Relaxed structures from a DFT study of Cr on Si's site at the Si core of the Lomer edge dislocation in SiC (F-43m)

They can include metastable forms and reference structures, such as a clean host or a free molecule. Learned potentials proposed many of the starting structures, and made any amorphous part.

The defect in the dipole's cell (C280CrSi279, charge -1, net moment 3 μB), relaxed in r2SCAN:
560
Lattice="15.3561 -15.482 -1.5404 15.3562 15.482 1.5401 0 0 12.3218" pbc="T T T"
Si 15.314 -13.82 0
C 13.915 -12.652 0.001
C 16.967 -12.726 0.001
Si 15.748 -9.397 0.001
Si 18.827 -9.442 0.002
Si 12.738 -9.319 0
Si 9.729 -9.208 0
C 14.276 -8.264 0
C 17.312 -8.304 0.001
C 20.426 -8.345 -0.003
C 8.187 -8.195 0
C 11.27 -8.208 0
Si 6.649 -5.161 0
Si 9.727 -5.161 0
Si 12.737 -5.071 0
Si 15.734 -4.989 0.001
Si 18.821 -4.948 0.001
Si 21.966 -4.882 0.001
Si 25.12 -4.882 0
C 8.188 -4.177 0
C 5.178 -4.059 0.001
C 11.198 -4.059 0
C 14.166 -3.907 0
C 17.216 -3.86 0.001
C 20.34 -3.791 0.001
C 26.748 -3.79 0
C 23.543 -3.693 0
Si 7.038 -1.039 0
Si 9.34 -1.038 -0.001
Si 4.174 -0.68 -0.001
Si 12.204 -0.68 -0.002
Si 1.125 -0.583 0.001
Si 15.253 -0.584 0
Si 18.356 -0.518 0.001
Si 28.732 -0.516 0
Si 21.55 -0.368 0.001
Si 25.536 -0.367 0
C 15.066 -14.906 1.541
Si 14.072 -11.564 1.541
Si 17.118 -11.631 1.541
C 18.745 -10.561 1.541
C 15.659 -10.49 1.541
C 12.675 -10.375 1.541
Si 8.188 -7.183 1.541
Si 11.273 -7.186 1.541
Si 14.288 -7.195 1.541
Si 17.326 -7.191 1.541
Si 20.433 -7.2 1.542
Si 23.544 -7.208 1.54
C 6.641 -6.176 1.541
C 9.734 -6.176 1.54
C 12.778 -6.118 1.54
C 15.788 -6.082 1.541
C 18.866 -6.073 1.541
C 21.988 -6.035 1.541
Si 8.188 -3.174 1.54
Si 5.251 -3.016 1.541
Si 11.127 -3.015 1.54
Si 14.044 -2.821 1.54
Si 17.098 -2.757 1.541
Si 20.256 -2.666 1.541
Si 26.831 -2.667 1.54
Si 23.542 -2.537 1.541
C 6.773 -2.049 1.54
C 9.604 -2.049 1.54
C 3.928 -1.76 1.54
C 12.45 -1.761 1.539
C 15.468 -1.671 1.54
C 18.562 -1.612 1.541
C 28.528 -1.611 1.54
C 21.773 -1.481 1.541
C 25.315 -1.48 1.541
Si 6.226 1.424 1.541
Si 10.15 1.428 1.537
Si 3.048 1.597 1.541
Si 13.329 1.598 1.539
Si 16.417 1.662 1.54
Si 19.437 1.758 1.541
Si 27.649 1.758 1.54
Si 22.254 2.084 1.541
Si 24.832 2.084 1.541
C 8.205 2.337 1.504
C 4.777 2.653 1.543
C 11.602 2.653 1.537
C 14.766 2.757 1.539
C 17.816 2.83 1.54
C 20.701 3.047 1.541
C 26.386 3.048 1.54
C 23.543 3.321 1.541
Si 6.616 5.95 1.545
Si 9.763 5.949 1.54
Si 12.904 6.041 1.54
Si 15.983 6.085 1.54
Si 18.993 6.162 1.541
Si 22.002 6.274 1.541
C 8.189 7.111 1.54
C 11.306 7.14 1.534
C 14.419 7.179 1.539
C 17.455 7.218 1.54
C 20.461 7.274 1.541
Si 18.996 10.41 1.541
Si 12.91 10.534 1.54
Si 15.998 10.493 1.54
C 14.516 11.623 1.54
C 17.566 11.575 1.54
Si 15.314 -13.82 3.081
C 13.915 -12.652 3.081
C 16.966 -12.726 3.081
Si 15.747 -9.397 3.081
Si 18.827 -9.441 3.081
Si 12.738 -9.319 3.081
Si 9.729 -9.208 3.081
C 14.276 -8.264 3.081
C 17.312 -8.304 3.082
C 20.425 -8.343 3.086
C 8.187 -8.195 3.081
C 11.27 -8.208 3.081
Si 6.649 -5.161 3.081
Si 9.727 -5.161 3.081
Si 12.737 -5.071 3.081
Si 15.734 -4.989 3.081
Si 18.821 -4.948 3.082
Si 21.966 -4.882 3.081
Si 25.12 -4.882 3.081
C 8.188 -4.177 3.081
C 5.178 -4.059 3.081
C 11.197 -4.058 3.08
C 14.166 -3.907 3.081
C 17.216 -3.86 3.081
C 20.34 -3.791 3.082
C 26.748 -3.79 3.081
C 23.543 -3.693 3.081
Si 7.038 -1.039 3.081
Si 9.34 -1.038 3.08
Si 4.175 -0.679 3.082
Si 12.204 -0.68 3.08
Si 1.125 -0.583 3.081
Si 15.253 -0.584 3.081
Si 18.356 -0.518 3.081
Si 28.732 -0.516 3.081
Si 21.55 -0.368 3.081
Si 25.536 -0.367 3.081
C 5.888 0.369 3.083
C 10.489 0.369 3.078
C 2.797 0.514 3.082
C 13.58 0.514 3.079
C 16.666 0.576 3.08
C 19.761 0.673 3.081
C 27.327 0.673 3.081
C 22.724 1.067 3.081
C 24.362 1.068 3.081
Cr 8.188 3.551 3.081
Si 4.9 3.766 3.085
Si 11.477 3.767 3.076
Si 14.613 3.85 3.08
Si 17.658 3.917 3.08
Si 20.608 4.098 3.081
Si 26.477 4.099 3.081
Si 23.543 4.286 3.081
C 6.53 4.821 3.087
C 9.846 4.823 3.074
C 12.986 4.921 3.08
C 16.072 4.993 3.079
C 19.055 5.107 3.081
C 22.013 5.269 3.081
C 25.073 5.269 3.081
Si 11.298 8.282 3.079
Si 14.406 8.29 3.08
Si 17.443 8.286 3.08
Si 20.458 8.295 3.081
C 9.743 9.447 3.081
C 12.866 9.41 3.08
C 15.944 9.4 3.08
C 18.954 9.364 3.081
Si 14.635 12.724 3.081
Si 17.689 12.66 3.081
C 16.266 13.812 3.081
C 15.066 -14.906 4.621
Si 14.074 -11.564 4.621
Si 17.124 -11.632 4.621
C 18.759 -10.561 4.621
C 15.664 -10.49 4.621
C 12.677 -10.375 4.621
Si 8.188 -7.183 4.621
Si 11.273 -7.186 4.621
Si 14.288 -7.195 4.621
Si 17.326 -7.191 4.622
Si 20.433 -7.198 4.624
Si 23.543 -7.208 4.619
C 6.641 -6.176 4.621
C 9.734 -6.176 4.621
C 12.778 -6.118 4.621
C 15.788 -6.082 4.622
C 18.865 -6.072 4.624
C 21.988 -6.035 4.622
Si 8.188 -3.174 4.621
Si 5.25 -3.016 4.621
Si 11.126 -3.015 4.621
Si 14.044 -2.821 4.621
Si 17.098 -2.757 4.622
Si 20.256 -2.666 4.622
Si 26.83 -2.666 4.621
Si 23.542 -2.537 4.621
C 6.772 -2.049 4.621
C 9.604 -2.049 4.621
C 3.927 -1.761 4.622
C 12.449 -1.76 4.621
C 15.468 -1.671 4.621
C 18.562 -1.612 4.622
C 28.527 -1.611 4.621
C 21.773 -1.481 4.622
C 25.315 -1.48 4.621
Si 6.228 1.429 4.624
Si 10.155 1.422 4.619
Si 3.047 1.598 4.622
Si 13.329 1.598 4.619
Si 16.417 1.662 4.621
Si 19.437 1.758 4.621
Si 27.649 1.758 4.621
Si 22.254 2.084 4.622
Si 24.832 2.084 4.621
C 4.774 2.652 4.623
C 11.6 2.654 4.617
C 14.765 2.757 4.62
C 17.816 2.83 4.62
C 20.701 3.047 4.621
C 26.386 3.048 4.621
C 23.543 3.321 4.621
Si 6.613 5.95 4.621
Si 9.76 5.95 4.615
Si 12.904 6.04 4.619
Si 15.983 6.085 4.62
Si 18.993 6.162 4.621
Si 22.002 6.274 4.621
C 8.187 7.111 4.621
C 11.306 7.139 4.624
C 14.419 7.179 4.62
C 17.455 7.218 4.621
C 20.461 7.275 4.621
Si 18.996 10.411 4.621
Si 12.91 10.534 4.621
Si 15.998 10.493 4.621
C 14.516 11.623 4.621
C 17.566 11.575 4.621
C 8.162 2.338 4.657
Si 15.315 -13.82 6.161
C 13.916 -12.652 6.161
C 16.969 -12.725 6.162
Si 15.749 -9.397 6.161
Si 18.83 -9.442 6.162
Si 12.738 -9.32 6.161
Si 9.729 -9.208 6.161
C 20.432 -8.352 6.162
C 14.277 -8.265 6.161
C 17.314 -8.305 6.162
C 8.187 -8.195 6.161
C 11.27 -8.208 6.161
Si 6.649 -5.161 6.161
Si 9.727 -5.161 6.161
Si 12.737 -5.071 6.161
Si 15.734 -4.989 6.162
Si 18.821 -4.948 6.163
Si 21.966 -4.882 6.162
Si 25.119 -4.881 6.161
C 8.188 -4.177 6.161
C 5.178 -4.059 6.162
C 11.198 -4.059 6.161
C 14.166 -3.907 6.162
C 17.216 -3.86 6.162
C 20.34 -3.791 6.162
C 26.747 -3.79 6.161
C 23.543 -3.693 6.162
Si 7.037 -1.038 6.162
Si 9.339 -1.038 6.161
Si 4.174 -0.68 6.163
Si 12.204 -0.68 6.162
Si 1.125 -0.583 6.162
Si 15.253 -0.584 6.161
Si 18.356 -0.518 6.162
Si 28.732 -0.516 6.161
Si 21.55 -0.368 6.162
Si 25.536 -0.367 6.161
C 5.885 0.368 6.165
C 10.489 0.369 6.163
C 2.796 0.513 6.162
C 13.58 0.514 6.16
C 16.666 0.576 6.161
C 19.761 0.673 6.161
C 27.327 0.674 6.161
C 22.724 1.068 6.162
C 24.362 1.068 6.161
Si 8.181 3.582 6.155
Si 4.907 3.76 6.161
Si 11.467 3.76 6.157
Si 14.606 3.849 6.159
Si 17.656 3.916 6.16
Si 20.607 4.098 6.162
Si 26.478 4.099 6.161
Si 23.543 4.286 6.161
C 6.592 4.784 6.163
C 9.777 4.782 6.156
C 12.97 4.921 6.159
C 16.066 4.993 6.16
C 19.053 5.107 6.161
C 22.013 5.269 6.161
C 25.073 5.269 6.161
Si 11.298 8.282 6.162
Si 14.405 8.29 6.161
Si 17.443 8.286 6.161
Si 20.458 8.295 6.161
C 9.743 9.447 6.162
C 12.865 9.41 6.162
C 15.943 9.4 6.161
C 18.953 9.364 6.161
Si 14.635 12.725 6.161
Si 17.689 12.66 6.162
C 16.266 13.812 6.161
C 15.067 -14.906 7.702
Si 14.075 -11.564 7.702
Si 17.125 -11.632 7.702
C 18.761 -10.561 7.702
C 15.665 -10.49 7.702
C 12.677 -10.375 7.701
Si 8.188 -7.183 7.702
Si 11.273 -7.187 7.701
Si 14.289 -7.196 7.702
Si 17.327 -7.192 7.702
Si 20.436 -7.203 7.702
Si 23.543 -7.208 7.701
C 6.64 -6.177 7.701
C 9.735 -6.177 7.701
C 12.778 -6.119 7.701
C 15.789 -6.083 7.702
C 18.868 -6.075 7.703
C 21.989 -6.036 7.702
Si 8.188 -3.174 7.701
Si 5.25 -3.016 7.702
Si 11.127 -3.016 7.701
Si 14.044 -2.821 7.702
Si 17.097 -2.757 7.702
Si 20.256 -2.666 7.702
Si 26.83 -2.666 7.701
Si 23.542 -2.537 7.702
C 6.772 -2.05 7.702
C 9.604 -2.05 7.701
C 3.927 -1.761 7.703
C 12.449 -1.761 7.702
C 15.468 -1.671 7.701
C 18.562 -1.612 7.702
C 28.527 -1.611 7.701
C 21.773 -1.481 7.702
C 25.315 -1.48 7.702
Si 6.232 1.433 7.7
Si 10.144 1.434 7.7
Si 3.048 1.597 7.701
Si 13.328 1.598 7.699
Si 16.416 1.662 7.701
Si 19.436 1.758 7.701
Si 27.649 1.758 7.701
Si 22.254 2.084 7.702
Si 24.832 2.084 7.702
C 8.19 2.407 7.702
C 4.779 2.654 7.702
C 11.596 2.655 7.698
C 14.763 2.758 7.7
C 17.815 2.83 7.701
C 20.7 3.047 7.702
C 26.386 3.048 7.701
C 23.543 3.321 7.702
Si 6.621 5.946 7.702
Si 9.751 5.944 7.698
Si 12.901 6.039 7.699
Si 15.981 6.085 7.7
Si 18.992 6.162 7.701
Si 22.001 6.274 7.702
C 8.187 7.11 7.701
C 11.298 7.129 7.7
C 14.416 7.178 7.7
C 17.454 7.217 7.701
C 20.46 7.274 7.702
Si 18.996 10.41 7.702
Si 12.91 10.534 7.702
Si 15.998 10.493 7.701
C 14.516 11.623 7.702
C 17.566 11.575 7.702
Si 15.315 -13.82 9.242
C 13.916 -12.652 9.242
C 16.969 -12.725 9.242
Si 15.749 -9.397 9.242
Si 18.83 -9.443 9.243
Si 12.739 -9.32 9.242
Si 9.729 -9.208 9.242
C 20.433 -8.353 9.243
C 14.277 -8.265 9.242
C 17.315 -8.305 9.242
C 8.187 -8.195 9.242
C 11.271 -8.208 9.242
Si 6.649 -5.162 9.242
Si 9.727 -5.161 9.241
Si 12.737 -5.071 9.241
Si 15.734 -4.989 9.242
Si 18.822 -4.948 9.242
Si 21.966 -4.882 9.242
Si 25.119 -4.881 9.241
C 8.188 -4.178 9.241
C 5.178 -4.059 9.242
C 11.198 -4.059 9.241
C 14.167 -3.908 9.242
C 17.216 -3.86 9.242
C 20.34 -3.791 9.242
C 26.747 -3.79 9.241
C 23.543 -3.693 9.242
Si 7.038 -1.039 9.242
Si 9.339 -1.039 9.241
Si 4.176 -0.678 9.242
Si 12.202 -0.678 9.241
Si 1.125 -0.583 9.242
Si 15.252 -0.584 9.241
Si 18.355 -0.518 9.242
Si 28.732 -0.516 9.242
Si 21.55 -0.368 9.242
Si 25.536 -0.367 9.242
C 5.895 0.375 9.242
C 10.481 0.375 9.24
C 2.798 0.514 9.242
C 13.578 0.515 9.24
C 16.665 0.576 9.241
C 19.76 0.673 9.242
C 27.327 0.674 9.242
C 22.724 1.068 9.242
C 24.362 1.068 9.242
Si 8.188 3.581 9.241
Si 4.909 3.761 9.243
Si 11.467 3.761 9.24
Si 14.606 3.85 9.241
Si 17.655 3.916 9.241
Si 20.607 4.098 9.242
Si 26.479 4.099 9.242
Si 23.543 4.286 9.242
C 6.596 4.783 9.243
C 9.778 4.783 9.24
C 12.97 4.922 9.24
C 16.066 4.993 9.241
C 19.053 5.107 9.242
C 22.013 5.269 9.242
C 25.074 5.269 9.242
Si 11.295 8.279 9.241
Si 14.404 8.289 9.241
Si 17.442 8.286 9.241
Si 20.458 8.295 9.242
C 9.742 9.446 9.241
C 12.863 9.408 9.241
C 15.942 9.4 9.241
C 18.953 9.364 9.242
Si 14.635 12.725 9.242
Si 17.689 12.66 9.242
C 16.266 13.812 9.242
C 15.066 -14.906 10.782
Si 14.075 -11.564 10.782
Si 17.125 -11.632 10.783
C 18.761 -10.561 10.783
C 15.665 -10.49 10.782
C 12.677 -10.375 10.782
Si 8.188 -7.183 10.782
Si 11.273 -7.186 10.782
Si 14.288 -7.195 10.782
Si 17.326 -7.192 10.783
Si 20.433 -7.2 10.781
Si 23.544 -7.208 10.783
C 6.641 -6.177 10.782
C 9.735 -6.177 10.782
C 12.778 -6.118 10.782
C 15.788 -6.083 10.782
C 18.866 -6.073 10.781
C 21.988 -6.036 10.782
Si 8.188 -3.174 10.781
Si 5.25 -3.016 10.782
Si 11.127 -3.016 10.781
Si 14.044 -2.821 10.781
Si 17.098 -2.757 10.782
Si 20.256 -2.666 10.783
Si 26.83 -2.666 10.781
Si 23.542 -2.537 10.782
C 6.772 -2.05 10.782
C 9.604 -2.05 10.781
C 3.927 -1.761 10.781
C 12.45 -1.761 10.78
C 15.468 -1.671 10.781
C 18.562 -1.612 10.782
C 28.527 -1.611 10.782
C 21.773 -1.481 10.782
C 25.315 -1.48 10.782
Si 6.233 1.434 10.783
Si 10.145 1.433 10.782
Si 3.048 1.598 10.783
Si 13.328 1.598 10.781
Si 16.416 1.662 10.782
Si 19.436 1.758 10.782
Si 27.65 1.758 10.782
Si 22.254 2.084 10.782
Si 24.832 2.084 10.782
C 8.186 2.407 10.78
C 4.78 2.655 10.784
C 11.597 2.655 10.78
C 14.763 2.758 10.781
C 17.815 2.83 10.781
C 20.701 3.047 10.782
C 26.386 3.048 10.782
C 23.543 3.321 10.782
Si 6.624 5.944 10.784
Si 9.754 5.945 10.781
Si 12.901 6.039 10.781
Si 15.981 6.085 10.781
Si 18.992 6.162 10.782
Si 22.001 6.274 10.782
C 8.188 7.11 10.782
C 11.3 7.13 10.78
C 14.417 7.178 10.781
C 17.454 7.218 10.782
C 20.46 7.274 10.782
Si 18.995 10.41 10.782
Si 12.91 10.534 10.781
Si 15.998 10.493 10.781
C 14.516 11.623 10.781
C 17.565 11.574 10.782
C 5.887 0.369 12.319
C 10.49 0.368 12.318
C 2.796 0.514 12.323
C 13.581 0.514 12.321
C 16.666 0.576 12.322
C 19.761 0.673 12.322
C 27.327 0.674 12.322
C 22.724 1.067 12.323
C 24.362 1.068 12.322
Si 8.194 3.581 12.327
Si 4.909 3.76 12.326
Si 11.469 3.76 12.322
Si 14.607 3.85 12.322
Si 17.656 3.916 12.322
Si 20.608 4.098 12.323
Si 26.479 4.099 12.322
Si 23.543 4.286 12.322
C 6.598 4.782 12.326
C 9.782 4.784 12.32
C 12.971 4.922 12.321
C 16.067 4.993 12.321
C 19.053 5.107 12.322
C 22.013 5.269 12.322
C 25.074 5.269 12.322
Si 11.298 8.284 12.319
Si 14.405 8.29 12.321
Si 17.443 8.286 12.322
Si 20.458 8.295 12.322
C 9.743 9.448 12.321
C 12.866 9.411 12.32
C 15.943 9.4 12.322
C 18.953 9.364 12.322
Si 14.635 12.724 12.322
Si 17.689 12.66 12.322
C 16.266 13.812 12.322
